{"compound": "PbO", "system": "sheet", "method": "DFT-PBEsol", "VBM depth below vacuum [eV]": 4.76}
{"compound": "rhombohedral B2CS", "space_group": "R3m, rhombohedral", "system": "neutral S vacancy, 28-atom simulation cell", "method": "DFT-PBEsol", "mean outward NN displacement Δr around the defect [angstrom]": -0.119, "max. displacement of host atoms [angstrom]": 0.159}
{"compound": "YScSiO5", "space_group": "C2", "system": "F substituting for O (site 3 of 10), 1 in 20", "method": "DFT-r2SCAN", "energy of substitution [eV]": 2.22}
{"compound": "trigonal HfTi2N3", "space_group": "P-3m1, trigonal", "method": "DFT-PBEsol", "lowest optical phonon frequency at Γ (imaginary shown as negative) [cm-1]": 146.4}